{"formula": "hydroxylated m-HfO2(-111) with terminal and bridging OH coverages of 2.3 and 2.3 nm⁻²", "case": "surface Hf atom (bonded to 6 O, and to Cl of the adsorbate; 1.5 Å below the adsorbate-free surface's top heavy atom) beside intact adsorbed SiH3Cl, coverage = 0.76/nm2", "xc": "r²SCAN ΔSCF on r²SCAN+rVV10 geometries", "remark": "its lab check passed, but had no case like this; partly dissociated, with a bond stretched by over 18%; at best metastable, as a reacted form is lower; less sure for a transition metal in a compound", "hafnium 4f7/2 core-electron binding energy shift (ΔCEBE) from the same level in the substrate [eV]": 0.21, "initial-state contribution to the substrate-referenced hafnium 4f7/2 binding-energy shift [eV]": 0.12, "Hf 4f7/2 XPS shift due to final-state effects, measured from the substrate's own peak [eV]": 0.09}